DFT results

1. Zr3Au2In (space group P4/mmm): DFT (PBEsol) formation energy -0.50 eV atom⁻¹
2. Nb2Ni3Si (space group P63/mmc): DFT (LDA) (remark: doubtful: it includes the strain energy of another functional's geometry) formation energy -0.50 eV atom⁻¹
3. Au4CaCd2 (space group I4/mmm), Ni substitutional on Au, on 1 of 16 sublattice sites: DFT (PBEsol) substitution energy E_sub 0.88 eV
4. ZnAl2O4 spinel (space group Fd-3m), C substituting for Zn, 1 in 8: DFT (PBEsol) substitution energy E_sub 7.10 eV
5. LiNOTi (space group Pmmn), neutral Li vacancy, 32-atom simulation cell, with respect to the elemental phases: DFT (r2SCAN) formation enthalpy 4.04 eV
6. Al3Cr (space group I4/mmm), Mn substitutional on Cr, on 1 of 8 sublattice sites: hybrid DFT (HSE06) mean density of states in a window of roughly ±0.4 eV centred on E_F 0.211 states/eV per atom, spin polarisation in the vicinity of the Fermi level -1.45 %, total spin moment per cell 0.116 Bohr magnetons, largest single-site spin moment (m_max) 3.827 Bohr magnetons
7. As5ScY4 (space group I4/m), Ti substitutional on Sc, on 1 of 4 sublattice sites: r²SCAN+SOC mean density of states in a window of roughly ±0.4 eV centred on E_F 0.155 states/eV per atom
8. CuScSrTe3(110) slab (space group Cmcm), d_slab = 12.1 Å: WC valence band maximum below the vacuum level 4.42 eV
9. GaAl3N2P2 (space group P3m1): HISS average electron effective mass 0.22 m_0
10. N2TeZr2 (space group P-3m1), neutral Te vacancy, periodic cell with 30 atoms: rev-vdW-DF2 mean density of states in a window of roughly ±0.4 eV centred on E_F 0.207 states/eV per atom
11. Al8Ga3InY4 (space group I4/mmm): DFT (PBEsol) bulk modulus B 77 GPa
12. ordered Mg0.25Zn0.75Te, thin film exposing the (11-20) face, roughly 11 angstroms thick: DFT (PBEsol) calculated E_g (direct) 2.010 eV